CaPd4Sn2 (space group I4/mcm), (1 0 1) facet, 5.8 Å film
functional: LDA
remark: doubtful
vacuum work function: 4.19 eV

Zr3Fe2Rh, (110)-oriented slab, about 9 Å thick ({110} on the underlying cubic axes), with Co for the outermost Fe
functional: HSE06
remark: doubtful
vacuum work function: 3.91 eV